{"compound": "Sn4S3Se5", "space_group": "Pm", "system": "As substituting for S (site 1 of 3), 1 in 6", "method": "DFT (LDA)", "computed gap between filled and empty levels [eV]": 0.000}
{"compound": "Al2SeS", "space_group": "R3m", "system": "neutral Al-on-S antisite, 28-atom cell", "method": "PBE+D3(BJ)", "net spin moment of the cell [μB]": 1, "largest spin moment on one atom [μB]": 0.061}
{"compound": "monoclinic ordered Ba0.5Sr0.5Hf0.5Ti0.5O3", "space_group": "Cm, No. 8", "method": "PW91", "computed band gap [eV]": 2.42}
{"compound": "trigonal HfZr2CN2", "space_group": "P-3m1, No. 164", "system": "neutral Va_Zr, supercell of 24 atoms", "method": "DFT (r2SCAN)", "density of states within about 0.4 eV of the Fermi level [states/eV per atom]": 0.151}